DFT results

According to HSE, CrAl4 (space group I4/m, No. 87) (AFM, alternating (110) planes) has a magnetization M of 0.00 μB per atom.
At the r²SCAN level, CoIrPt2Cu2 (space group C2/m, No. 12) shows a magnetization M of 0.47 μB per atom.
According to rMGGAC, Ca2MnI6 (space group P-31m, No. 162) (under an applied pressure of 1 GPa) has a magnetization M of 0.56 μB per atom.
According to MS1, CrFe5Al2 (space group I4/mmm, No. 139) has a magnetization M of 0.55 μB per atom.
At the LDA level, PdCo2PtIn2 (space group P3m1) (remark: doubtful: the cells may differ in a second way, such as a distortion that only some of them made, so their differences needn't come from the stated change) shows a magnetization M of 0.31 μB per atom.
According to HSE, MnCo7 (space group Im-3m) has a magnetization M of 2.33 μB per atom.
According to MS-PBEl, MnCr2SiSe6 (space group R3) (+2% biaxial strain in the (0001) plane, other dimensions held) has a magnetization M of 1.10 μB per atom.
At the GGA-PBEsol level, Co2AuSn (space group P4/mmm) shows a magnetization M of 0.30 μB per atom.